Calculated properties

[r²SCAN with HSE06 band edges] ScWN3 (space group P21/m), Zr on Sc's site, in equilibrium with the phases into which the crystal would decompose (remark: further charges may be stable): defect formation energy at the valence band maximum (q = +1) = -1.88 eV
[HSE] monoclinic Ag2CdSnSeS3 (space group Cm), (111) facet, Ag termination above S, from the bulk band edges: E_vac − E_CBM = 5.06 eV
[r²SCAN] orthorhombic Hf4C3O (space group Cmmm), (201) facet, Hf4C3O termination above Hf4C3O: γ_surf = 1.76 J m⁻²
[HSE] monoclinic BaMoO4 (space group C2/m), (010) facet, half a plane of O termination above Ba, Mo (out of MoO2), 2 O (out of MoO2), half a plane of O and Ba2Mo2O4, from the bulk band edges: E_vac − E_CBM = 2.63 eV
[HSE] cubic In4As3P (space group P-43m), (110) facet, In2AsP termination above In2As2, from the bulk band edges: VBM depth below vacuum = 5.30 eV
[r²SCAN+rVV10] triclinic C14H12CdN8S2 (space group P-1), (010) facet, H termination above H and C, from the bulk band edges: VBM depth below vacuum = 5.83 eV
[r²SCAN] rutile TiO2 (space group P42/mnm), vacancy-Nb pair (Vac(Ti)–Nb(Ti)) (remark: sensitive to the host's soft mode; the host may rearrange around Nb_Ti–v_Ti(+1); the host may rearrange around Nb_Ti–v_Ti(0)): metastable (0/+1) thermodynamic transition level above the valence band edge = 0.58 eV
[r²SCAN] hexagonal La2CoSi3 (space group P6/mmm), (0001) facet, 2 La termination above CoSi3: work function φ = 3.20 eV
[r²SCAN] Y0.375Gd0.625NbO4 (space group C2/c), substitutionally disordered alloy: volume per atom = 12.6 A^3/atom
[r²SCAN] GaN, vacancy-vacancy pair (Vac(N)–Vac(Ga)): E_rel (lowest found at r = 3.23 Å, q = 0, zero at the nearest pair) = 1.58 eV
[r²SCAN+rVV10] monoclinic NaBr·2H2O (space group P21/c), (010) facet, H (out of HO) termination above O (out of HO) and H, from the bulk band edges: E_vac − E_CBM = 1.33 eV
[r²SCAN+rVV10] monoclinic C4H5CdN2O4P (space group P21/c): monolayer strain on release from the crystal = -0.5 %, bulk interlayer spacing = 12.36 Å, closest atomic contact between neighboring layers = 2.31 Å
[r²SCAN] C, Pd(i) migration, diamond-cubic, neutral charge state: energy barrier for migration in three dimensions = 4.06 eV
[r²SCAN+rVV10 with HSE06 band edges] tetragonal Cu2MgGeTe4 (space group I-42m), Ge-on-Mg antisite defect, in the growth that favours it most (remark: further charges may be stable): E_form (E_F at midgap) = 0.71 eV
[r²SCAN] orthorhombic Ni2RhS4 (space group Imma), (101) facet, half a plane of Ni termination above Ni and 3 S: magnetization integrated within the sphere around each topmost Ni atom = 0.82 μ_B
[r²SCAN+U] V3O7 (space group C2/c), (100) surface, ending in O over O and VO: occupied surface-state energy referenced to the valence band top = 0.32 eV, mean in-plane tensile surface stress = 2.2 N/m
[HSE] tetragonal GeSi3 (space group P-4m2), (100) facet, GeSi termination above 2 Si, from the bulk band edges: VBM depth below vacuum = 5.28 eV
[r²SCAN with HSE06 band edges] orthorhombic ZrO2 (space group Pca21), K-on-Zr substitution: (-1/0) thermodynamic transition level above the valence band edge = 1.13 eV, (-1/0) thermodynamic transition level below the conduction band edge = 4.37 eV, (-2/-1) thermodynamic transition level above the valence band edge = 1.54 eV, (-2/-1) thermodynamic transition level below the conduction band edge = 3.96 eV, (-3/-2) thermodynamic transition level above the valence band edge = 1.61 eV, (-3/-2) thermodynamic transition level below the conduction band edge = 3.88 eV
[r²SCAN with HSE06 band edges] orthorhombic Ca2Si, Si vacancy defect (remark: further charges may be stable): (+1/+2) thermodynamic transition level above the valence band edge = 0.41 eV, (+1/+2) thermodynamic transition level below the conduction band edge = 0.30 eV, (0/+1) thermodynamic transition level above the valence band edge = 0.71 eV, (0/+1) thermodynamic transition level below the conduction band edge = 0.00 eV
[HSE] tetragonal Ca2ZnN2 (space group I4/mmm), (110) facet, Ca2ZnN2 termination above Ca2ZnN2, from the bulk band edges: E_vac − E_CBM = 2.32 eV
[r²SCAN+U] CaSn0.625V0.375O3 (space group Pnma), substitutionally disordered alloy: volume per atom = 11.8 A^3/atom
[r²SCAN] orthorhombic SrTm2S4 (space group Pnma), (001) facet, S termination above S and Sr (remark: 4f levels left out): occupied surface-state energy referenced to the valence band top = 0.15 eV, mean in-plane tensile surface stress = 0.4 N/m
[r²SCAN] Zr3AlC2 MAX phase (space group P63/mmc), (10-10) surface, ending in half a plane of ZrAl over ZrC: work function φ = 3.70 eV
[HSE] α-Si3N4, N vacancy defect, site 2a at 0 0 0.29: (0/+1) thermodynamic transition level above the valence band edge = 2.61 eV, (0/+1) thermodynamic transition level below the conduction band edge = 3.53 eV, (-1/0) thermodynamic transition level above the valence band edge = 3.13 eV, (-1/0) thermodynamic transition level below the conduction band edge = 3.00 eV, (-2/-1) thermodynamic transition level above the valence band edge = 5.06 eV, (-2/-1) thermodynamic transition level below the conduction band edge = 1.07 eV